Calculated properties

otherwise Br-covered Si(001)-2×1, reaction BH3(g) → BH2* + H* (dissociative adsorption) at the two atoms of one dimer (bare Si and bare Si), 2.36 nm² cell
functional: HSE06-D3(BJ)//r2SCAN+rVV10 with a ωB97M-V cluster correction
remark: r2SCAN+rVV10 missed its lab check on barriers; a higher saddle may lie on the way; the saddle covers only a later part of the step
activation barrier (from the start of the path): -0.01 eV
transition-state energy (relative to the separated reactants): -2.13 eV
reverse barrier: 0.10 eV

methylated amorphous SiO2 (a model of SiOCH), with 2.8 Si-CH3 and 1.4 OH per nm², reaction O-H* + HfCl4 → O-HfCl3* + HCl, 1.45 nm² cell
functional: r2SCAN+rVV10
remark: this method missed its lab check on barriers; one patch of a glass that a learned potential made; the slab may have a lower form
activation barrier (from the adsorbed state): 0.69 eV
transition-state energy (relative to the separated reactants): -0.29 eV

β-Si3N4(0001) with 6.0 OH and 6.0 NH per nm², reaction O-H* + Ru(PhEt)(Et-chd) → O-Ru(PhEt)(Et-chd·H)* (Ru(PhEt)(Et-chd) = (1-ethyl-1,4-cyclohexadiene)(ethylbenzene)ruthenium), 1.50 nm² cell
functional: r2SCAN+rVV10
remark: this method missed its lab check on barriers; a lower path may exist; the slab has a lower form
activation barrier (from the adsorbed state): 1.02 eV
transition-state energy (relative to the separated reactants): 0.11 eV

H/Ge(001)-(2×1), H-covered everywhere but the reaction site, reaction Si4H10(g) → Si2H5* + Si2H5* (dissociative adsorption) at the two atoms of one dimer (bare Ge and bare Ge), 2.56 nm² cell
functional: HSE06-D3(BJ)//r2SCAN+rVV10
remark: r2SCAN+rVV10 missed its lab check on barriers
activation barrier (from the adsorbed state): 0.25 eV
transition-state energy (relative to the separated reactants): -0.67 eV
reverse barrier: 1.98 eV
overall barrier (largest rise from any state to a later one): 0.25 eV

(2×1)-reconstructed Si0.5Ge0.5(100) with each dimer atom capped by one H, reaction Ge-H* + BCl3 → Ge-Cl* + BHCl2, 1.22 nm² cell
functional: rev-vdW-DF2//r2SCAN+rVV10
remark: r2SCAN+rVV10 missed its lab check on barriers; one random arrangement of the alloy
activation barrier (from the adsorbed state): 0.38 eV
transition-state energy (relative to the separated reactants): 0.11 eV

H-terminated Si0.75Ge0.25(001)-(2×1), pseudomorphically strained to Si (−1.0%), reaction SiCl2(g) + H* → SiHCl2* (insertion in a surface bond) at a surface Si atom, 2.36 nm² cell
functional: ωB97M-V//r2SCAN+rVV10
remark: not checked against measurements; one random arrangement of the alloy
activation barrier (from the adsorbed state): 0.84 eV
transition-state energy (relative to the separated reactants): 0.28 eV
reverse barrier: 2.07 eV
overall barrier (largest rise from any state to a later one): 0.84 eV

TiN(111), with a full layer of NH in the places of the next N, reaction N-H* + Hf(NMe2)4 → N-Hf(NMe2)3* + HNMe2 (first ligand exchange), 0.93 nm² cell
functional: rev-vdW-DF2//r2SCAN+rVV10
remark: r2SCAN+rVV10 missed its lab check on barriers; crowded by its periodic images
activation barrier (from the adsorbed state): 0.79 eV
transition-state energy (relative to the separated reactants): 0.02 eV
reverse barrier (from the adsorbed products): 0.04 eV

chlorinated monoclinic HfO2(-111), with 2.3 terminal Cl and 6.9 bridging Cl per nm², etch step *HfCl3 + *O + HF(g) + H2O(g) → *HfCl3-F + *O-H + H2O(g) (HF splitting its H-F bond over HfCl3 and O, with H2O as the proton's relay), 1.31 nm² cell
functional: RPBE//r2SCAN+rVV10
remark: not checked against measurements; a barrierless path may exist; a higher saddle may lie on the way; a lower path may exist; includes the strain of a crowded layer; the products lie above the transition state; the saddle covers only a later part of the step
activation barrier (from the start of the path): 1.27 eV
transition-state energy (relative to the separated reactants): 1.29 eV

amorphous WO3 slab with a surface OH density of 4.1 per nm², modeling the native oxide on tungsten, reaction O-H* + Ru(EtCp)2 → O-Ru(EtCp)* + EtCpH (Ru(EtCp)2 = bis(ethylcyclopentadienyl)ruthenium) at a full inhibitor layer of acetic acid (bound by AcOH + OH* → C2H3O2* + H2O; 3.4 per nm²), less one molecule per cell,, 1.46 nm² cell
functional: r2SCAN+rVV10
remark: not checked against measurements; from a constrained structure, not a true saddle; its electronic state is in doubt; one patch of a glass that a learned potential made
activation barrier (from the adsorbed state): 1.38 eV

amorphous Al2O3 surface bearing 7.2 OH groups per nm², reaction HfCp2Cl2 → Hf(C5H5)2Cl* + Cl* (HfCp2Cl2 = dichlorobis(cyclopentadienyl)hafnium), 1.11 nm² cell
functional: ωB97M-V//r2SCAN+rVV10
remark: r2SCAN+rVV10 missed its lab check on barriers; one patch of a glass that a learned potential made; the slab has a lower form
activation barrier (from the adsorbed state): 0.25 eV
transition-state energy (relative to the separated reactants): -1.28 eV